Computed values

PBEsol on rescaled r2SCAN geometries run on Mo (Im-3m), F trapped at a vacancy (remark: not checked against measurements) finished: log10 of the vacancy concentration per host atom required to trap 50% of the F at 100 °C = -47.5, log10 of the vacancy concentration per host atom required to trap 50% of the F at 400 °C = -26.7, log10 of the vacancy concentration per host atom required to trap 50% of the F at 800 °C = -17.1
RPBE on rescaled r2SCAN geometries run on NiSi (nickel monosilicide) (Pnma), one F atom captured by the Si monovacancy (remark: not checked against measurements) finished: log10 of the vacancy concentration per host atom required to trap 50% of the F at 100 °C = -29.5, log10 of the vacancy concentration per host atom required to trap 50% of the F at 400 °C = -16.5, log10 of the vacancy concentration per host atom required to trap 50% of the F at 800 °C = -10.4